DFT results

1. TaWS3Te [P3m1, No. 156], neutral missing W atom, 24-atom cell, μi = μi(pure element): PET-OMat-S (machine-learned potential) (remark: doubtful: it includes the strain energy of another functional's geometry) E_form 2.99 eV
2. ordered PbS0.5Se0.5 [R-3m, No. 166], neutral antisite Pb on the Se sublattice, 28-atom cell, μi = μi(pure element): PET-OMat-S (machine-learned potential) E_form 2.87 eV
3. NaCuO [I4/mmm], neutral O vacancy, 36-atom cell, from the pure elements: DFT-PBE E_form 3.93 eV
4. D022 vanadium trialuminide [I4/mmm, No. 139], neutral interstitial N, 36-atom supercell, V-rich conditions: AM05 (remark: doubtful: it includes the strain energy of another functional's geometry) E_form 0.06 eV
5. La5YO9 [Cm], neutral O vacancy (site 4 of 9), 45-atom cell, from the pure elements: DFT-r2SCAN E_form 6.81 eV
6. AgCu4Al5 [C2/m, No. 12], neutral missing Cu atom (12-fold site), 30-atom cell, μi = μi(pure element): DFT-PBE E_form 0.63 eV
7. ordered NaTa0.5Nb0.5O3 [R-3, No. 148], neutral missing Nb atom, 40-atom cell, μi = μi(pure element): DFT (LDA) (remark: doubtful: it includes the strain energy of another functional's geometry) E_form 18.34 eV
8. SnPt2Se6 [P-3m1, No. 164], neutral missing Sn atom, 36-atom cell, μi = μi(pure element): DFT-PBE (remark: doubtful: it includes the strain energy of another functional's geometry) E_form 2.50 eV
9. cubic perovskite lithium barium fluoride, neutral missing Ba atom, 40-atom cell, μi = μi(pure element): SevenNet-0 (machine-learned potential) E_form 11.27 eV
10. CdSnO3 [C2/m], neutral O vacancy (next to 1 Cd and 2 Sn), 30-atom cell, from the pure elements: MACE-MPA-0 (machine-learned potential) E_form 3.79 eV
11. ordered Sn0.5Si0.5C [P3m1, No. 156], neutral C self-interstitial, 36-atom cell, μi = μi(pure element): SevenNet-0 (machine-learned potential) E_form 1.66 eV
12. ScYN2 [P4/mmm], neutral Sc interstitial, 32-atom cell, from the pure elements: DFT (LDA) (remark: doubtful: it includes the strain energy of another functional's geometry) E_form 3.77 eV
13. ordered Sn0.125Si0.375Ge0.5 [P-4m2, No. 115], neutral antisite Ge on the Sn sublattice, 32-atom cell, μi = μi(pure element): DFT-PBE E_form -0.24 eV
14. ordered Sn0.5Si0.5O2 [Cmmm, No. 65], neutral missing O atom (next to 1 Si and 2 Sn), biaxially strained by +2% in the (001) plane (tetragonal {001}), cell of 24 atoms, relative to the elemental phases: SevenNet-l3i5 (machine-learned potential) E_form 3.30 eV
15. antifluorite magnesium silicide, neutral missing Si atom, 24-atom supercell, Mg-rich conditions: DFT-PBEsol E_form 1.49 eV
16. Be2YNbSi2 [P-3m1, No. 164], neutral missing Be atom, 24-atom cell, μi = μi(pure element): PET-OMat-S (machine-learned potential) E_form 0.91 eV